First-principles data

amorphous Sn34Ga33In33 oxide was studied in r²SCAN+rVV10 (remark: a learned potential made the glass), where its Cahill-Pohl minimum thermal conductivity at 300 K equals 0.97 W/(m K), its Cahill-Pohl minimum thermal conductivity at high temperature equals 1.1 W/(m K), its longitudinal speed of sound equals 5.21 km/s and its transverse speed of sound equals 2.69 km/s.
amorphous Sb36Te39Se25 was studied in r²SCAN+rVV10 (remark: a learned potential made the glass; its conductivities tend to be high), where its Cahill-Pohl minimum thermal conductivity at 300 K equals 0.24 W/(m K), its Cahill-Pohl minimum thermal conductivity at high temperature equals 0.25 W/(m K), its longitudinal speed of sound equals 2.24 km/s and its transverse speed of sound equals 1.18 km/s.
glassy silicon magnesium oxynitride (Mg/(Si+Mg) = 0.23, N/(N+O) = 0.32) was studied in r²SCAN+rVV10 (remark: a learned potential made the glass), where its Cahill-Pohl minimum thermal conductivity at 300 K equals 1.3 W/(m K), its Cahill-Pohl minimum thermal conductivity at high temperature equals 1.7 W/(m K), its longitudinal speed of sound equals 7.36 km/s and its transverse speed of sound equals 4.24 km/s.
Within r²SCAN+rVV10, glassy C$_{0.85}$B$_{0.15}$ (density 3.274 g/cm³) (remark: a learned potential made the glass; the glass is under strong stress) is found to have a Cahill-Pohl minimum thermal conductivity at 300 K of 1.8 W/(m K), a Cahill-Pohl minimum thermal conductivity at high temperature of 6.1 W/(m K), a longitudinal speed of sound of 16.2 km/s and a transverse speed of sound of 9.91 km/s.
glassy hafnium zirconium aluminum oxynitride (Zr/(Hf+Zr+Al) = 0.34, Al/(Hf+Zr+Al) = 0.16, N/(N+O) = 0.23) was studied in r²SCAN+rVV10 (remark: a learned potential made the glass), where its Cahill-Pohl minimum thermal conductivity at 300 K equals 1.0 W/(m K), its Cahill-Pohl minimum thermal conductivity at high temperature equals 1.2 W/(m K), its longitudinal speed of sound equals 5.49 km/s and its transverse speed of sound equals 2.81 km/s.
Within r²SCAN+rVV10, glassy silicon-nitrogen-hydrogen (79 at.% Si, 14 at.% N and 7 at.% H, density 2.344 g/cm³) (remark: a learned potential made the glass) is found to have a Cahill-Pohl minimum thermal conductivity at 300 K of 1.1 W/(m K), a Cahill-Pohl minimum thermal conductivity at high temperature of 1.4 W/(m K), a longitudinal speed of sound of 7.71 km/s and a transverse speed of sound of 4.47 km/s.
Within r²SCAN+rVV10, glassy Zn$_{0.54}$Mg$_{0.27}$Al$_{0.19}$O$_{1.1}$ (remark: a learned potential made the glass) is found to have a Cahill-Pohl minimum thermal conductivity at 300 K of 1.1 W/(m K), a Cahill-Pohl minimum thermal conductivity at high temperature of 1.3 W/(m K), a longitudinal speed of sound of 5.84 km/s and a transverse speed of sound of 2.99 km/s.
Within r²SCAN+rVV10, glassy Zr$_{0.48}$Al$_{0.31}$Hf$_{0.21}$O$_{1.85}$ (remark: a learned potential made the glass) is found to have a Cahill-Pohl minimum thermal conductivity at 300 K of 1.1 W/(m K), a Cahill-Pohl minimum thermal conductivity at high temperature of 1.3 W/(m K), a longitudinal speed of sound of 5.89 km/s and a transverse speed of sound of 3.09 km/s.
Within r²SCAN+rVV10, amorphous Si68Ca32 oxynitride with 58% N (remark: a learned potential made the glass) is found to have a Cahill-Pohl minimum thermal conductivity at 300 K of 1.3 W/(m K), a Cahill-Pohl minimum thermal conductivity at high temperature of 1.7 W/(m K), a longitudinal speed of sound of 7.60 km/s and a transverse speed of sound of 4.27 km/s.
glassy Zn$_{0.4}$Sn$_{0.31}$Al$_{0.19}$Ga$_{0.1}$O$_{1.45}$ was studied in r²SCAN+rVV10 (remark: a learned potential made the glass), where its Cahill-Pohl minimum thermal conductivity at 300 K equals 1.1 W/(m K), its Cahill-Pohl minimum thermal conductivity at high temperature equals 1.2 W/(m K), its longitudinal speed of sound equals 5.67 km/s and its transverse speed of sound equals 2.92 km/s.
amorphous Si55N28C12H5 at 2.424 g/cm³ was studied in r²SCAN+rVV10 (remark: a learned potential made the glass), where its Cahill-Pohl minimum thermal conductivity at 300 K equals 1.3 W/(m K), its Cahill-Pohl minimum thermal conductivity at high temperature equals 1.8 W/(m K), its longitudinal speed of sound equals 8.52 km/s and its transverse speed of sound equals 5.21 km/s.
amorphous Ta90Si10 oxide was studied in r²SCAN+rVV10 (remark: a learned potential made the glass), where its Cahill-Pohl minimum thermal conductivity at 300 K equals 0.75 W/(m K), its Cahill-Pohl minimum thermal conductivity at high temperature equals 0.81 W/(m K), its longitudinal speed of sound equals 3.99 km/s and its transverse speed of sound equals 2.28 km/s.
amorphous Zn52In33Si15 oxide was studied in r²SCAN+rVV10 (remark: a learned potential made the glass), where its Cahill-Pohl minimum thermal conductivity at 300 K equals 0.93 W/(m K), its Cahill-Pohl minimum thermal conductivity at high temperature equals 1.0 W/(m K), its longitudinal speed of sound equals 5.08 km/s and its transverse speed of sound equals 2.51 km/s.
amorphous Hf64Si30Ti6 oxide was studied in r²SCAN+rVV10 (remark: a learned potential made the glass), where its Cahill-Pohl minimum thermal conductivity at 300 K equals 0.91 W/(m K), its Cahill-Pohl minimum thermal conductivity at high temperature equals 1.0 W/(m K), its longitudinal speed of sound equals 4.72 km/s and its transverse speed of sound equals 2.57 km/s.
glassy C-Si-N (38 at.% Si and 22 at.% N, balance C, density 2.234 g/cm³) was studied in r²SCAN+rVV10 (remark: a learned potential made the glass), where its Cahill-Pohl minimum thermal conductivity at 300 K equals 1.4 W/(m K), its Cahill-Pohl minimum thermal conductivity at high temperature equals 1.9 W/(m K), its longitudinal speed of sound equals 9.12 km/s and its transverse speed of sound equals 5.33 km/s.
Within r²SCAN+rVV10, glassy Sn$_{0.58}$Ga$_{0.3}$W$_{0.12}$O$_{1.97}$ (remark: a learned potential made the glass) is found to have a Cahill-Pohl minimum thermal conductivity at 300 K of 0.94 W/(m K), a Cahill-Pohl minimum thermal conductivity at high temperature of 1.0 W/(m K), a longitudinal speed of sound of 4.93 km/s and a transverse speed of sound of 2.62 km/s.
glassy carbon-hydrogen (61 at.% C and 39 at.% H, density 1.654 g/cm³) was studied in r²SCAN+rVV10 (remark: a learned potential made the glass), where its Cahill-Pohl minimum thermal conductivity at 300 K equals 1.7 W/(m K), its Cahill-Pohl minimum thermal conductivity at high temperature equals 2.4 W/(m K), its longitudinal speed of sound equals 8.16 km/s and its transverse speed of sound equals 4.48 km/s.
Within r²SCAN+rVV10, glassy silicon magnesium oxynitride (Mg/(Si+Mg) = 0.12, N/(N+O) = 0.59) (remark: a learned potential made the glass) is found to have a Cahill-Pohl minimum thermal conductivity at 300 K of 1.5 W/(m K), a Cahill-Pohl minimum thermal conductivity at high temperature of 2.0 W/(m K), a longitudinal speed of sound of 8.78 km/s and a transverse speed of sound of 4.97 km/s.
Within r²SCAN+rVV10, glassy Ta$_{0.54}$Si$_{0.25}$Zr$_{0.21}$O$_{2.27}$ (remark: a learned potential made the glass) is found to have a Cahill-Pohl minimum thermal conductivity at 300 K of 0.80 W/(m K), a Cahill-Pohl minimum thermal conductivity at high temperature of 0.86 W/(m K), a longitudinal speed of sound of 4.17 km/s and a transverse speed of sound of 2.35 km/s.
Within r²SCAN+rVV10, glassy Se$_{0.55}$As$_{0.27}$Ge$_{0.18}$ (remark: a learned potential made the glass; its conductivities tend to be high) is found to have a Cahill-Pohl minimum thermal conductivity at 300 K of 0.27 W/(m K), a Cahill-Pohl minimum thermal conductivity at high temperature of 0.27 W/(m K), a longitudinal speed of sound of 2.26 km/s and a transverse speed of sound of 1.21 km/s.
Within r²SCAN+rVV10, glassy O-La-Sc (20 at.% La and 20 at.% Sc, balance O) (remark: a learned potential made the glass) is found to have a Cahill-Pohl minimum thermal conductivity at 300 K of 0.85 W/(m K), a Cahill-Pohl minimum thermal conductivity at high temperature of 0.94 W/(m K), a longitudinal speed of sound of 5.05 km/s and a transverse speed of sound of 2.52 km/s.
glassy Ti$_{0.75}$Bi$_{0.25}$O$_{1.88}$ was studied in r²SCAN+rVV10 (remark: a learned potential made the glass), where its Cahill-Pohl minimum thermal conductivity at 300 K equals 0.94 W/(m K), its Cahill-Pohl minimum thermal conductivity at high temperature equals 1.1 W/(m K), its longitudinal speed of sound equals 4.93 km/s and its transverse speed of sound equals 2.64 km/s.
Within r²SCAN+rVV10, glassy Zr$_{0.66}$Si$_{0.15}$Al$_{0.1}$Ti$_{0.09}$O$_{1.95}$ (remark: a learned potential made the glass) is found to have a Cahill-Pohl minimum thermal conductivity at 300 K of 1.1 W/(m K), a Cahill-Pohl minimum thermal conductivity at high temperature of 1.3 W/(m K), a longitudinal speed of sound of 5.93 km/s and a transverse speed of sound of 3.11 km/s.
glassy Si$_{0.8}$Al$_{0.12}$Ca$_{0.08}$O$_{1.86}$ was studied in r²SCAN+rVV10 (remark: a learned potential made the glass), where its Cahill-Pohl minimum thermal conductivity at 300 K equals 1.0 W/(m K), its Cahill-Pohl minimum thermal conductivity at high temperature equals 1.2 W/(m K), its longitudinal speed of sound equals 5.91 km/s and its transverse speed of sound equals 3.47 km/s.
amorphous Zr oxynitride with 45% N was studied in r²SCAN+rVV10 (remark: a learned potential made the glass), where its Cahill-Pohl minimum thermal conductivity at 300 K equals 1.1 W/(m K), its Cahill-Pohl minimum thermal conductivity at high temperature equals 1.3 W/(m K), its longitudinal speed of sound equals 6.21 km/s and its transverse speed of sound equals 3.24 km/s.
Within r²SCAN+rVV10, glassy Si$_{0.5}$Al$_{0.25}$P$_{0.25}$O$_2$ (remark: a learned potential made the glass) is found to have a Cahill-Pohl minimum thermal conductivity at 300 K of 1.0 W/(m K), a Cahill-Pohl minimum thermal conductivity at high temperature of 1.2 W/(m K), a longitudinal speed of sound of 5.58 km/s and a transverse speed of sound of 3.41 km/s.
glassy Te$_{0.75}$In$_{0.17}$Se$_{0.08}$ was studied in r²SCAN+rVV10 (remark: a learned potential made the glass; its conductivities tend to be high), where its Cahill-Pohl minimum thermal conductivity at 300 K equals 0.24 W/(m K), its Cahill-Pohl minimum thermal conductivity at high temperature equals 0.24 W/(m K), its longitudinal speed of sound equals 2.24 km/s and its transverse speed of sound equals 1.22 km/s.
an amorphous solid of 22.8% PbO, 5.8% Bi2O3, 13.0% Al2O3, 58.5% SiO2 by moles was studied in r²SCAN+rVV10 (remark: a learned potential made the glass), where its Cahill-Pohl minimum thermal conductivity at 300 K equals 0.75 W/(m K), its Cahill-Pohl minimum thermal conductivity at high temperature equals 0.81 W/(m K), its longitudinal speed of sound equals 4.09 km/s and its transverse speed of sound equals 2.34 km/s.
glassy Si$_{0.56}$Ca$_{0.32}$Al$_{0.12}$O$_{1.62}$ was studied in r²SCAN+rVV10 (remark: a learned potential made the glass), where its Cahill-Pohl minimum thermal conductivity at 300 K equals 1.0 W/(m K), its Cahill-Pohl minimum thermal conductivity at high temperature equals 1.2 W/(m K), its longitudinal speed of sound equals 5.56 km/s and its transverse speed of sound equals 3.30 km/s.
glassy Zn$_{0.5}$In$_{0.31}$W$_{0.19}$O$_{1.54}$ was studied in r²SCAN+rVV10 (remark: a learned potential made the glass), where its Cahill-Pohl minimum thermal conductivity at 300 K equals 0.79 W/(m K), its Cahill-Pohl minimum thermal conductivity at high temperature equals 0.86 W/(m K), its longitudinal speed of sound equals 4.25 km/s and its transverse speed of sound equals 2.17 km/s.
amorphous Si64N21H8O7 at 2.140 g/cm³ was studied in r²SCAN+rVV10 (remark: a learned potential made the glass), where its Cahill-Pohl minimum thermal conductivity at 300 K equals 1.1 W/(m K), its Cahill-Pohl minimum thermal conductivity at high temperature equals 1.3 W/(m K), its longitudinal speed of sound equals 7.10 km/s and its transverse speed of sound equals 4.31 km/s.
Within r²SCAN+rVV10, amorphous Zr92Hf8 oxide (remark: a learned potential made the glass) is found to have a Cahill-Pohl minimum thermal conductivity at 300 K of 1.1 W/(m K), a Cahill-Pohl minimum thermal conductivity at high temperature of 1.3 W/(m K), a longitudinal speed of sound of 5.95 km/s and a transverse speed of sound of 3.13 km/s.